Simulation summary

r²SCAN+rVV10 run on clean Cu(111), surface Cu atom (bonded to 9 Cu, and to Cl of the adsorbate; level with the adsorbate-free surface's top heavy atom; one of 6 alike) beside the adsorbed product of the step MoO2Cl* → MoO2* + Cl* (earlier: MoO2Cl2 dissociates at its bond to Cl), θ = 1.14 nm⁻² (remark: the product may have lower forms) finished: lower end of the Cu–Cu bond-length range = 2.47 Å, maximum Cu–Cu bond length = 2.63 Å, copper–chlorine bond distance to the adsorbate = 2.34 Å